Simulation summary

- bixbyite In2O3, F_i–F_i center, charge -1, spin 1/2, about C1 symmetry, nucleus: In with 6 O at 2.12 to 2.26 Å, 2.26 Å from the atom with the most spin: HSE06 (remark: the isotropic part lacks core polarization) A(¹¹⁵In) principal value (smallest in magnitude) -58.4 MHz, A(¹¹⁵In) principal value (second largest in magnitude) -59.0 MHz, largest-magnitude principal value of the ¹¹⁵In hyperfine tensor -64.8 MHz
- tetragonal ZrO2 in P42/nmc with Ge on 12.5% of cation sites, dopants filling adjacent cation planes in sequence, normal to c of the polar phase, σ = 0, Zr28Ge4O64 supercell: LDA (remark: the same calculation in r2SCAN+rVV10 missed its lab check) direction-averaged clamped-strain static permittivity 29.9, smallest eigenvalue of the static ε_r tensor at zero strain change 22.2, middle principal static relative permittivity at fixed strain 33.2, ε_max^S (static, largest principal value) 34.5
- vapor-phase conversion of MoCl4 and CH3 into MoCl3 and CH3Cl by an abstraction mechanism: CCSD(T)//ωB97X-D3(BJ) (remark: the same calculation in ωB97M-V missed its lab check on transition metals' reaction enthalpies) H(products) − H(reactants) at 298 K -23.1 kJ mol⁻¹
- free pair of neutral potassium and iron atoms, lowest-energy state found, with respect to the isolated atoms: scalar-relativistic r2SCAN (remark: not checked against measurements) V(r = 0.2 Å) 9368.4 eV, V(r = 0.25 Å) 5847.4 eV, V(r = 0.3 Å) 3796.3 eV, V(r = 0.35 Å) 2542.4 eV, V(r = 0.4 Å) 1767.3 eV, V(r = 0.45 Å) 1275.8 eV
- protolytic equilibrium [Si(C3H3O4)(OH)3(H2O)] ⇌ H⁺ + [Si(C3H2O4)(OH)3]⁻ + H2O in aqueous medium, ligand, in any protonation state: malonate: ωB97M-V/SMD//B3LYP-D4 with 12 explicit outer waters (remark: this method missed its lab check; the method's mean absolute error on like measurements is 1.6 log units) pK_a at 25 °C -0.3, ΔG° of reaction at 25 °C -1.5 kJ mol⁻¹
- splitting of Co(CH2CHCH)(CO)3* into Co(CO)3* and CH2CHCH* on the CoSi2(111) surface with silicon as the outermost layer: harmonic transition-state theory on r2SCAN+rVV10//rev-vdW-DF2 (remark: the same calculation in rev-vdW-DF2 missed its lab check on barriers; further bonds break past the saddle) log10 k_fwd (s⁻¹) at 200 °C 7.9, log10 k_fwd (s⁻¹) at 300 °C 8.8, log10 k_fwd (s⁻¹) at 400 °C 9.3, log10 of the reverse rate coefficient in s⁻¹ per surface site at 300 °C, for unit coverages of the reacting species 5.3
- gas-phase reaction HfPh(OMe)3 → Hf(OMe)3 + Ph: ωB97M-V//PBE0-D3(BJ) (remark: not checked against measurements) BDE at 298 K 367.7 kJ mol⁻¹, reaction free energy at 298 K and 1 bar 309 kJ mol⁻¹, reaction free energy at 500 K and 1 bar 266 kJ mol⁻¹, reaction free energy at 700 K and 1 bar 224 kJ mol⁻¹
- gaseous In(iPr)2⁺, singlet, cation of: diisopropylindium: ωB97X-D3(BJ) centre-to-ligand In–C distance 2.117 Å, θ(C–In–C) 179 °
- interstitial H atom close to the interface of amorphous HfO2 with single-layer MoS2, interface 1, depth 4.3 Å into a-HfO2, CN(Hf) = 1 and CN(O) = 1 for charge +1, CN(Hf) = 2 for charge -1: TASK (remark: one site in one model; a metastable level in HSE06; its depth differs with its charge; the same calculation in HSE06 missed its lab check) Fermi level at the 0/-1 charge-state crossover, relative to the monolayer MoS2 VBM 0.59 eV
- the gas-phase dissociative ionization e⁻ + SiCl(OH)2 → SiCl(OH) + OH⁺ + 2 e⁻: CCSD(T)//ωB97X-D3(BJ) (remark: not checked against measurements) 0 K thermochemical threshold energy 16.35 eV
- amorphous HfO2 film on amorphous InGaZn4O7, model's 2 O atoms bonded to two Zn and one In in the amorphous InGaZn4O7 in a stack: PBEsol on HSE06 geometries (remark: atoms' shifts narrowly missed their lab check; one small model of the interface) average initial-state binding-energy shift ΔE_B of the O 1s level from its mean in the interior of the amorphous InGaZn4O7 -0.58 eV, minimum O 1s binding-energy shift in the initial-state approximation, referenced to the mean line inside the amorphous InGaZn4O7 layer -0.88 eV, O 1s ΔBE_max (initial state, vs. a-InGaZn4O7 interior mean) -0.28 eV
- SiHF3_ads on iridium (211): rev-vdW-DF2 (remark: this method missed its lab check) energy of adsorption (negative = exothermic) -0.26 eV, formation energy E_f with respect to gaseous HF, SiH4 and H2 -4.17 eV
- acid–base equilibrium [Mn(NH2OH)(H2O)5]²⁺ ⇌ H⁺ + [Mn(NH2OH)(OH)(H2O)4]⁺ in aqueous medium, ligand, in any protonation state: hydroxylamine: PBE0-D3(BJ)/SMD//B3LYP-D4 with 12 explicit outer waters (remark: the same calculation in ωB97M-V/SMD missed its lab check; the method's mean absolute error on like measurements is 2.2 log units) pK_a at 25 °C 6.9
- wz-AlN with a cation-site Sc concentration of 8.33%, uniform switching path through layered-hexagonal, (0001) film, ε_biax = -3%, one quasirandom Al44Sc4N48 cell: r2SCAN+rVV10 (remark: this method missed its lab check; real films switch at far lower fields) ideal coercive field from the steepest point of the switching energy profile, forward 49.3 MV/cm, intrinsic E_c from the steepest slope of the path (backward) 49.3 MV/cm
- CdS in F-43m, 1/2[1-10](110) slip: HSE06 on r2SCAN geometries (remark: not checked against measurements) unstable SFE with out-of-plane relaxation only 722 mJ/m²
- amorphous indium gallium zinc oxide with an atomic ratio of In:Ga:Zn = 5:1:3, In atom (bonded to 6 O at 2.10 to 2.30 Å), quenched sample no. 3, free of defects: HSE06 on r2SCAN geometries (remark: such values missed their lab check, which had only other elements; a learned potential made the glass) C_Q (e²qQ/h) of ¹¹⁵In 219 MHz